Relaxed structures from a DFT study of Ni substituting for Al at the Σ3 (112)[1-10] symmetric tilt grain boundary in L12 Al3Sc

They can include metastable forms and reference structures, such as a clean host or a free molecule. Learned potentials proposed many of the starting structures, and made any amorphous part.

A periodic cell (Al179NiSc60), relaxed in r2SCAN with the first 40 atoms held:
240
Lattice="11.5587 7.0782 0 -11.5587 7.0782 0 0 0 25.6101" pbc="T T T"
Sc 0 2.244 0.125
Sc 0 9.322 0.125
Al -7.167 4.613 0.354
Al -4.392 4.613 0.354
Al 4.392 4.613 0.354
Al 7.167 4.613 0.354
Al -1.486 4.699 0.416
Al 1.485 4.699 0.416
Al -1.486 11.777 0.416
Al 1.485 11.777 0.416
Sc -2.957 2.21 0.86
Sc 2.957 2.21 0.86
Al -5.78 9.195 0.866
Al 5.779 9.195 0.866
Sc -2.957 9.288 0.86
Sc 2.957 9.288 0.86
Al -10.169 7.025 1.826
Al -1.39 7.025 1.826
Al 1.39 7.025 1.826
Al 10.169 7.025 1.826
Al -7.186 6.944 1.862
Al -4.374 6.944 1.862
Al 4.373 6.943 1.862
Al 7.185 6.943 1.862
Al -5.78 4.835 23.697
Sc -2.883 4.805 23.654
Sc 2.883 4.805 23.654
Al 5.779 4.835 23.697
Sc -2.883 11.883 23.654
Sc 2.883 11.883 23.654
Al 0 4.733 23.753
Al 0 11.811 23.753
Al -9.997 7.127 24.718
Al -1.562 7.127 24.718
Al 1.562 7.127 24.718
Al 9.997 7.127 24.718
Al -7.208 7.172 24.718
Al -4.351 7.172 24.718
Al 4.351 7.172 24.718
Al 7.208 7.172 24.718
Al -2.9 4.566 2.749
Al 2.903 4.563 2.747
Al -2.9 11.641 2.748
Al 2.902 11.643 2.748
Sc -5.779 4.557 2.781
Sc 0.001 4.609 2.779
Sc 5.78 4.557 2.779
Sc 0.002 11.687 2.779
Al -1.421 2.21 3.414
Al 1.428 2.214 3.421
Al -1.427 9.291 3.421
Al 1.422 9.29 3.415
Al -7.222 9.273 3.481
Al -4.334 9.274 3.483
Al 4.336 9.27 3.475
Al 7.224 9.271 3.477
Al 5.78 6.945 4.362
Sc -8.672 6.957 4.367
Al -5.778 6.954 4.363
Sc -2.884 6.958 4.369
Al 0.002 6.97 4.355
Sc 2.886 6.951 4.359
Sc 8.675 6.952 4.361
Al 0.001 14.047 4.356
Al -7.221 4.601 5.237
Al -4.332 4.601 5.236
Al -1.442 4.609 5.228
Al 1.45 4.603 5.227
Al 4.334 4.589 5.237
Al 7.23 4.588 5.236
Al -1.445 11.682 5.229
Al 1.446 11.686 5.227
Al -2.882 2.236 5.99
Sc 0 2.24 5.98
Al 2.892 2.237 6.014
Sc -5.778 9.298 6.023
Al -2.889 9.314 6.013
Sc 0.002 9.318 5.98
Al 2.885 9.315 5.992
Sc 5.781 9.294 6.003
Al -10.127 6.941 6.872
Al -7.233 6.949 6.883
Al -4.323 6.949 6.882
Al -1.428 6.943 6.872
Al 1.448 6.942 6.874
Al 4.329 6.923 6.874
Al 7.232 6.924 6.875
Al 10.115 6.942 6.874
Al 5.782 4.564 7.749
Al -5.777 4.565 7.761
Sc -2.896 4.589 7.772
Al 0.002 4.596 7.752
Sc 2.906 4.574 7.792
Sc -2.899 11.654 7.792
Al 0.003 11.674 7.753
Sc 2.901 11.666 7.772
Al -1.443 2.217 8.478
Al 1.427 2.218 8.471
Al -1.422 9.295 8.471
Al 1.447 9.296 8.478
Al 4.335 9.264 8.471
Al 7.226 9.264 8.472
Al -7.159 9.308 8.599
Al -4.397 9.308 8.6
Sc -5.779 6.925 9.345
Al -8.661 6.937 9.376
Al -2.894 6.938 9.377
Al 2.914 6.916 9.397
Sc 5.78 6.888 9.359
Al 8.649 6.917 9.397
Sc 0.012 6.96 9.409
Sc -0.008 14.039 9.409
Al -1.494 4.681 10.376
Al 1.509 4.682 10.392
Al -1.503 11.76 10.392
Al 1.499 11.758 10.376
Al -7.197 4.671 10.53
Al -4.358 4.674 10.531
Al 4.433 4.481 10.552
Al 7.132 4.484 10.555
Sc 2.81 2.24 10.84
Sc -2.898 2.253 10.846
Sc -2.806 9.319 10.841
Sc 2.901 9.329 10.846
Al -0.026 2.334 10.943
Ni -5.779 9.165 10.925
Al 5.78 9.289 10.895
Al 0.029 9.411 10.943
Al 4.354 6.927 11.912
Al 7.206 6.926 11.912
Al -10.005 7.017 11.911
Al -1.551 7.016 11.91
Al 1.564 7.021 11.921
Al 9.997 7.019 11.921
Al -7.194 7.086 11.869
Al -4.362 7.088 11.867
Sc -0.001 4.829 12.929
Sc 0.006 11.907 12.93
Al -7.103 9.62 13.007
Al -4.453 9.618 13.007
Al 4.4 9.553 13.15
Al 7.16 9.552 13.15
Al -1.497 2.378 13.217
Al 1.476 2.372 13.212
Al -1.47 9.449 13.21
Al 1.502 9.456 13.218
Al -5.779 5.009 13.616
Sc -2.963 4.89 13.65
Sc 2.952 4.863 13.666
Al 5.78 4.995 13.68
Sc -2.953 11.94 13.662
Sc 2.963 11.967 13.652
Al -10.174 7.138 14.627
Al -1.383 7.139 14.624
Al 1.39 7.136 14.631
Al 10.169 7.136 14.63
Al -7.189 7.264 14.627
Al -4.367 7.263 14.626
Al 4.373 7.227 14.663
Al 7.188 7.227 14.662
Al -2.906 2.525 15.542
Al 2.913 2.516 15.516
Sc -5.779 9.626 15.535
Al -2.913 9.595 15.513
Al 2.905 9.604 15.544
Sc -0.001 2.474 15.575
Sc 0.001 9.551 15.576
Sc 5.78 9.616 15.575
Al -1.424 4.871 16.206
Al 1.424 4.865 16.213
Al -1.424 11.942 16.213
Al 1.425 11.95 16.207
Al -7.217 4.905 16.256
Al -4.342 4.907 16.255
Al 4.333 4.89 16.273
Al 7.226 4.89 16.271
Al 0.001 0.105 17.149
Sc -8.671 7.208 17.143
Al -5.779 7.217 17.134
Sc -2.889 7.21 17.141
Al -0.002 7.184 17.149
Sc 2.883 7.204 17.158
Al 5.779 7.207 17.153
Sc 8.675 7.205 17.157
Al -1.445 2.47 18.021
Al 1.45 2.47 18.016
Al -1.451 9.549 18.015
Al 1.444 9.547 18.022
Al -7.224 9.562 18.01
Al -4.337 9.561 18.012
Al 4.332 9.559 18.027
Al 7.224 9.559 18.028
Al -2.883 4.838 18.782
Sc 0 4.831 18.777
Al 2.882 4.836 18.788
Sc -5.78 4.856 18.793
Sc 5.779 4.854 18.801
Al -2.883 11.914 18.788
Sc 0 11.909 18.777
Al 2.882 11.917 18.782
Al -10.118 7.2 19.666
Al -7.23 7.216 19.652
Al -4.329 7.217 19.652
Al -1.442 7.201 19.665
Al 1.437 7.198 19.67
Al 4.328 7.214 19.661
Al 7.23 7.214 19.66
Al 10.12 7.2 19.669
Al 0 2.468 20.548
Al -0.002 9.545 20.547
Al -5.78 9.573 20.543
Sc -2.894 2.478 20.565
Sc 2.894 2.478 20.563
Sc -2.896 9.556 20.562
Sc 2.892 9.556 20.565
Al 5.779 9.576 20.553
Al -1.434 4.843 21.279
Al 1.43 4.841 21.281
Al -7.229 4.868 21.272
Al -4.329 4.869 21.27
Al 4.33 4.866 21.276
Al 7.229 4.866 21.273
Al -1.432 11.918 21.281
Al 1.432 11.921 21.279
Sc -5.779 7.214 22.135
Sc 5.78 7.213 22.14
Sc 0 0.102 22.206
Al -8.656 7.207 22.186
Al -2.904 7.207 22.185
Sc -0.001 7.18 22.207
Al 2.902 7.207 22.189
Al 8.656 7.207 22.187
Al -1.494 2.385 23.176
Al 1.493 2.385 23.176
Al -1.494 9.463 23.176
Al 1.492 9.463 23.177
Al -7.201 9.496 23.286
Al -4.36 9.497 23.284
Al 4.357 9.496 23.288
Al 7.198 9.497 23.286

A periodic cell (Al179NiSc60), relaxed in r2SCAN with the first 40 atoms held:
240
Lattice="11.5587 7.0782 0 -11.5587 7.0782 0 0 0 25.6101" pbc="T T T"
Sc 0 2.244 0.125
Sc 0 9.322 0.125
Al -7.167 4.613 0.354
Al -4.392 4.613 0.354
Al 4.392 4.613 0.354
Al 7.167 4.613 0.354
Al -1.486 4.699 0.416
Al 1.485 4.699 0.416
Al -1.486 11.777 0.416
Al 1.485 11.777 0.416
Sc -2.957 2.21 0.86
Sc 2.957 2.21 0.86
Al -5.78 9.195 0.866
Al 5.779 9.195 0.866
Sc -2.957 9.288 0.86
Sc 2.957 9.288 0.86
Al -10.169 7.025 1.826
Al -1.39 7.025 1.826
Al 1.39 7.025 1.826
Al 10.169 7.025 1.826
Al -7.186 6.944 1.862
Al -4.374 6.944 1.862
Al 4.373 6.943 1.862
Al 7.185 6.943 1.862
Al -5.78 4.835 23.697
Sc -2.883 4.805 23.654
Sc 2.883 4.805 23.654
Al 5.779 4.835 23.697
Sc -2.883 11.883 23.654
Sc 2.883 11.883 23.654
Al 0 4.733 23.753
Al 0 11.811 23.753
Al -9.997 7.127 24.718
Al -1.562 7.127 24.718
Al 1.562 7.127 24.718
Al 9.997 7.127 24.718
Al -7.208 7.172 24.718
Al -4.351 7.172 24.718
Al 4.351 7.172 24.718
Al 7.208 7.172 24.718
Al 2.902 4.571 2.745
Al -2.899 11.65 2.746
Al 2.903 11.65 2.747
Sc -5.778 4.565 2.783
Al -2.899 4.573 2.75
Sc 0.002 4.616 2.782
Sc 5.78 4.562 2.778
Sc 0.002 11.694 2.78
Al -1.422 2.22 3.413
Al 1.425 2.221 3.414
Al -1.423 9.297 3.414
Al 1.424 9.299 3.414
Al -7.221 9.278 3.477
Al -4.334 9.28 3.478
Al 4.337 9.279 3.473
Al 7.225 9.281 3.474
Sc -8.671 6.966 4.362
Al -5.777 6.962 4.364
Sc -2.883 6.969 4.368
Al 0 6.982 4.356
Sc 2.884 6.965 4.358
Al 5.781 6.962 4.355
Sc 8.678 6.967 4.358
Al 0.004 14.06 4.354
Al -7.219 4.615 5.24
Al -4.33 4.615 5.239
Al -1.444 4.623 5.232
Al 1.447 4.62 5.225
Al 4.336 4.609 5.23
Al 7.23 4.61 5.227
Al -1.44 11.699 5.225
Al 1.45 11.698 5.226
Al -2.878 2.257 5.99
Sc 0.005 2.256 5.982
Al 2.889 2.251 6.001
Sc -5.774 9.315 6.014
Al -2.88 9.332 6.001
Sc 0 9.333 5.984
Al 2.883 9.332 5.992
Sc 5.782 9.316 6.002
Al -10.113 6.965 6.874
Al -7.227 6.957 6.879
Al -4.325 6.959 6.884
Al -1.438 6.969 6.882
Al 1.442 6.965 6.871
Al 4.329 6.953 6.858
Al 7.235 6.957 6.859
Al 10.124 6.968 6.869
Al 5.783 4.593 7.748
Al 0.006 11.695 7.75
Al -5.776 4.596 7.771
Sc -2.894 4.617 7.787
Al 0.002 4.617 7.754
Sc 2.898 4.607 7.763
Sc -2.889 11.691 7.761
Sc 2.898 11.686 7.774
Al -1.429 2.245 8.482
Al 1.444 2.244 8.491
Al -7.21 9.312 8.507
Al -4.327 9.315 8.508
Al -1.432 9.325 8.5
Al 1.433 9.321 8.484
Al 4.333 9.296 8.474
Al 7.229 9.3 8.474
Sc 5.781 6.948 9.332
Al 2.907 6.946 9.386
Al -8.646 6.956 9.399
Sc -5.771 6.968 9.371
Al -2.9 6.97 9.418
Sc 0.007 6.978 9.409
Al 8.661 6.958 9.378
Sc 0.007 14.06 9.402
Al -1.489 4.698 10.385
Al 1.502 4.688 10.371
Al -1.48 11.774 10.358
Al 1.498 11.767 10.376
Al 4.367 4.643 10.45
Al -7.193 4.663 10.509
Al 7.206 4.668 10.455
Al -4.356 4.71 10.588
Sc -2.884 2.277 10.848
Sc 2.888 9.342 10.85
Sc 2.897 2.272 10.877
Al 5.781 9.316 10.893
Sc -2.875 9.382 10.896
Al 0.004 2.341 10.952
Al -5.71 9.364 11
Al 0 9.417 10.963
Al -10.004 7.018 11.916
Al -7.215 6.995 11.921
Al -1.543 7.021 11.916
Al 1.567 7.02 11.913
Al 4.364 6.955 11.918
Al 7.214 6.973 11.906
Al 10.005 7.023 11.902
Al -4.346 7.13 11.962
Sc 0.016 4.813 12.93
Sc -0.013 11.882 12.924
Al -1.484 2.365 13.219
Al 1.483 2.353 13.229
Al -1.515 9.406 13.236
Al 1.491 9.44 13.223
Al -7.079 9.503 13.182
Ni -4.413 9.536 13.2
Al 4.402 9.54 13.152
Al 7.162 9.539 13.152
Sc -2.961 4.881 13.648
Al -5.775 4.996 13.633
Sc -2.988 11.875 13.579
Sc 2.972 4.832 13.653
Al 5.801 4.838 13.655
Sc 2.955 11.939 13.662
Al -10.179 7.114 14.631
Al -1.366 7.111 14.63
Al 1.403 7.111 14.626
Al 10.154 7.101 14.611
Al 7.183 7.173 14.641
Al -4.344 7.338 14.591
Al -7.185 7.208 14.673
Al 4.385 7.186 14.651
Al -2.905 2.503 15.538
Al 2.903 2.494 15.548
Al -2.952 9.578 15.457
Al 2.908 9.572 15.542
Sc -0.005 2.447 15.584
Sc 0.006 9.521 15.581
Sc -5.789 9.594 15.602
Sc 5.783 9.588 15.572
Al 1.424 4.845 16.207
Al -4.343 4.898 16.243
Al -1.426 4.85 16.204
Al -1.443 11.905 16.184
Al 1.418 11.922 16.207
Al -7.227 4.867 16.271
Al 4.337 4.866 16.275
Al 7.23 4.864 16.263
Al -0.007 0.078 17.144
Al -5.777 7.193 17.144
Sc -2.888 7.195 17.134
Sc -8.68 7.179 17.159
Al 0 7.163 17.15
Sc 2.889 7.18 17.155
Al 5.783 7.185 17.151
Sc 8.672 7.186 17.154
Al 1.441 2.447 18.025
Al -1.448 2.45 18.022
Al -7.232 9.54 18.032
Al -4.33 9.544 18.021
Al -1.455 9.529 18.006
Al 1.446 9.525 18.021
Al 4.333 9.54 18.024
Al 7.226 9.544 18.022
Sc -5.779 4.841 18.793
Al -2.882 4.825 18.779
Sc -0.002 4.813 18.776
Al 2.88 4.82 18.791
Sc 5.78 4.838 18.801
Al -2.884 11.9 18.785
Sc -0.005 11.888 18.769
Al 2.879 11.895 18.788
Al -10.124 7.182 19.671
Al -7.233 7.198 19.66
Al -4.325 7.202 19.655
Al -1.441 7.187 19.663
Al 1.439 7.183 19.67
Al 4.329 7.199 19.66
Al 7.23 7.202 19.659
Al 10.117 7.184 19.667
Al -0.002 9.532 20.543
Al 5.779 9.564 20.549
Sc -2.893 2.467 20.562
Al -0.002 2.456 20.55
Sc 2.891 2.465 20.567
Sc -2.894 9.545 20.558
Sc 2.892 9.543 20.564
Al -5.78 9.563 20.553
Al -1.436 4.834 21.278
Al 1.43 4.832 21.282
Al -7.229 4.856 21.273
Al -4.328 4.858 21.269
Al 4.329 4.857 21.276
Al 7.23 4.857 21.274
Al -1.433 11.907 21.28
Al 1.43 11.908 21.28
Sc -5.779 7.206 22.138
Sc 5.78 7.207 22.139
Sc -0.002 0.094 22.208
Al -8.657 7.2 22.186
Al -2.903 7.201 22.182
Sc 0 7.173 22.208
Al 2.903 7.201 22.188
Al 8.655 7.201 22.185
Al -1.495 2.382 23.175
Al 1.493 2.382 23.176
Al -1.494 9.461 23.172
Al 1.492 9.461 23.174
Al -7.201 9.493 23.284
Al -4.36 9.495 23.279
Al 4.357 9.494 23.285
Al 7.199 9.495 23.283

A periodic cell (Al179NiSc60), relaxed in r2SCAN with the first 40 atoms held:
240
Lattice="11.5587 7.0782 0 -11.5587 7.0782 0 0 0 25.6101" pbc="T T T"
Sc 0 2.244 0.125
Sc 0 9.322 0.125
Al -7.167 4.613 0.354
Al -4.392 4.613 0.354
Al 4.392 4.613 0.354
Al 7.167 4.613 0.354
Al -1.486 4.699 0.416
Al 1.485 4.699 0.416
Al -1.486 11.777 0.416
Al 1.485 11.777 0.416
Sc -2.957 2.21 0.86
Sc 2.957 2.21 0.86
Al -5.78 9.195 0.866
Al 5.779 9.195 0.866
Sc -2.957 9.288 0.86
Sc 2.957 9.288 0.86
Al -10.169 7.025 1.826
Al -1.39 7.025 1.826
Al 1.39 7.025 1.826
Al 10.169 7.025 1.826
Al -7.186 6.944 1.862
Al -4.374 6.944 1.862
Al 4.373 6.943 1.862
Al 7.185 6.943 1.862
Al -5.78 4.835 23.697
Sc -2.883 4.805 23.654
Sc 2.883 4.805 23.654
Al 5.779 4.835 23.697
Sc -2.883 11.883 23.654
Sc 2.883 11.883 23.654
Al 0 4.733 23.753
Al 0 11.811 23.753
Al -9.997 7.127 24.718
Al -1.562 7.127 24.718
Al 1.562 7.127 24.718
Al 9.997 7.127 24.718
Al -7.208 7.172 24.718
Al -4.351 7.172 24.718
Al 4.351 7.172 24.718
Al 7.208 7.172 24.718
Al -2.897 4.573 2.75
Al 2.904 4.567 2.748
Al -2.897 11.644 2.747
Al 2.904 11.644 2.747
Sc -5.776 4.559 2.778
Sc 0.004 4.616 2.787
Sc 5.783 4.558 2.778
Sc 0.002 11.69 2.781
Al -1.418 2.216 3.411
Al 1.428 2.218 3.416
Al -1.421 9.293 3.42
Al 1.426 9.294 3.419
Al -7.216 9.274 3.479
Al -4.331 9.276 3.483
Al 4.337 9.272 3.472
Al 7.227 9.275 3.472
Sc -8.67 6.958 4.359
Al -5.774 6.959 4.361
Sc -2.878 6.966 4.376
Al 0.004 6.981 4.363
Sc 2.885 6.958 4.365
Al 5.784 6.952 4.356
Sc 8.681 6.958 4.357
Al 0.005 14.054 4.354
Al -7.218 4.604 5.231
Al -4.325 4.607 5.23
Al -1.437 4.622 5.236
Al 1.45 4.617 5.232
Al 4.342 4.598 5.23
Al 7.234 4.599 5.234
Al -1.439 11.688 5.23
Al 1.45 11.687 5.228
Al -2.874 2.246 5.984
Al 2.89 2.245 5.99
Sc 0.006 2.252 5.981
Sc -5.763 9.306 6.024
Al -2.872 9.321 6.023
Sc 0.001 9.329 5.994
Al 2.885 9.322 5.99
Sc 5.787 9.304 5.993
Al -7.226 6.945 6.865
Al 4.34 6.936 6.858
Al 7.244 6.939 6.86
Al -10.112 6.953 6.871
Al -4.32 6.952 6.878
Al -1.429 6.972 6.912
Al 1.438 6.962 6.897
Al 10.127 6.953 6.871
Al -5.77 4.58 7.752
Sc -2.892 4.603 7.769
Al 0.006 4.624 7.771
Sc 2.905 4.59 7.761
Al 5.793 4.571 7.766
Sc -2.881 11.676 7.776
Al 0.011 11.675 7.768
Sc 2.904 11.674 7.771
Al 4.351 9.277 8.448
Al -1.427 2.226 8.467
Al 1.436 2.231 8.477
Al -7.222 9.288 8.485
Al 1.434 9.317 8.494
Al 7.243 9.281 8.459
Al -4.297 9.298 8.551
Al -1.429 9.327 8.554
Sc -5.786 6.936 9.341
Sc 5.799 6.929 9.338
Al -8.654 6.938 9.39
Al 2.921 6.931 9.368
Al 8.67 6.93 9.389
Al -2.908 6.975 9.4
Sc 0.009 14.046 9.402
Sc 0.007 7.003 9.518
Al -1.462 4.642 10.344
Al 1.493 4.667 10.37
Al -1.48 11.755 10.409
Al 1.536 11.761 10.419
Al -7.175 4.65 10.479
Al 4.364 4.634 10.478
Al 7.22 4.62 10.511
Al -4.326 4.664 10.507
Sc -2.876 2.248 10.834
Sc 2.951 9.32 10.809
Sc 2.871 2.247 10.851
Al -0.001 2.32 10.945
Al -5.784 9.299 10.905
Al 5.807 9.318 10.877
Al 0.047 9.539 10.972
Sc -2.794 9.327 11.052
Al -1.767 6.807 11.88
Al 1.75 6.922 11.907
Al -10.031 7.005 11.933
Al -7.244 6.974 11.916
Al -4.43 6.978 11.947
Al 4.426 6.962 11.919
Al 7.239 6.979 11.909
Al 10.025 7.017 11.916
Ni -0.08 8.103 12.846
Sc 0 4.892 12.936
Sc -0.037 11.851 12.983
Al 7.183 9.52 13.148
Al 4.424 9.562 13.144
Al -1.48 2.384 13.214
Al 1.463 2.38 13.221
Al -7.191 9.531 13.161
Al 1.686 9.545 13.219
Al -4.5 9.586 13.182
Sc -2.992 11.956 13.608
Sc -3.003 4.834 13.685
Sc 2.958 4.845 13.684
Al -5.797 4.97 13.664
Al 5.759 4.987 13.683
Sc 2.956 11.97 13.689
Al -10.19 7.132 14.641
Al 1.377 7.12 14.593
Al 10.158 7.125 14.622
Al -1.49 7.187 14.553
Al -7.204 7.22 14.672
Al -4.401 7.229 14.664
Al 4.357 7.236 14.659
Al 7.181 7.21 14.661
Al -2.892 9.579 15.392
Sc 0.009 9.514 15.477
Al -2.897 2.51 15.554
Sc -0.01 2.467 15.585
Al 2.879 2.51 15.557
Sc -5.82 9.598 15.604
Al 2.927 9.611 15.574
Sc 5.798 9.606 15.576
Al -1.436 11.898 16.149
Al -1.415 4.894 16.173
Al 1.406 4.869 16.203
Al 1.405 11.923 16.213
Al -7.225 4.881 16.287
Al -4.34 4.888 16.287
Al 4.32 4.889 16.28
Al 7.222 4.864 16.26
Al -0.012 0.086 17.143
Sc -2.883 7.222 17.109
Al -0.014 7.189 17.131
Sc 2.859 7.204 17.137
Al 5.774 7.198 17.15
Sc -8.687 7.191 17.163
Al -5.785 7.204 17.169
Sc 8.671 7.185 17.152
Al -1.452 2.462 18.025
Al 1.431 2.458 18.031
Al -1.445 9.547 17.979
Al 1.43 9.55 18.002
Al 4.33 9.547 18.03
Al 7.224 9.55 18.032
Al -7.242 9.551 18.041
Al -4.322 9.556 18.009
Sc -5.786 4.845 18.807
Al -2.884 4.837 18.777
Sc -0.006 4.829 18.775
Al 2.872 4.836 18.789
Sc 5.777 4.843 18.795
Al -2.888 11.899 18.779
Sc -0.013 11.902 18.769
Al 2.87 11.903 18.789
Al -10.129 7.19 19.673
Al -7.239 7.205 19.665
Al -4.327 7.213 19.652
Al -1.447 7.201 19.651
Al 1.431 7.199 19.657
Al 4.319 7.207 19.655
Al 7.225 7.205 19.657
Al 10.113 7.19 19.664
Al -0.007 9.543 20.528
Al -5.781 9.566 20.547
Sc -2.897 2.471 20.564
Al -0.005 2.465 20.552
Sc 2.886 2.472 20.571
Sc -2.896 9.552 20.558
Sc 2.886 9.55 20.561
Al 5.775 9.569 20.555
Al -1.438 4.841 21.277
Al 1.428 4.842 21.279
Al -7.233 4.86 21.276
Al -4.327 4.866 21.27
Al 4.327 4.862 21.273
Al 7.226 4.86 21.272
Al -1.435 11.913 21.28
Al 1.426 11.914 21.28
Sc -5.782 7.21 22.139
Sc 5.777 7.209 22.138
Sc -0.005 0.098 22.208
Al -8.661 7.203 22.188
Al -2.904 7.205 22.182
Sc -0.003 7.181 22.2
Al 2.899 7.204 22.184
Al 8.653 7.203 22.186
Al -1.496 2.384 23.176
Al 1.489 2.384 23.177
Al -1.496 9.463 23.171
Al 1.49 9.463 23.172
Al -7.202 9.494 23.285
Al -4.362 9.497 23.278
Al 4.355 9.495 23.278
Al 7.197 9.495 23.282
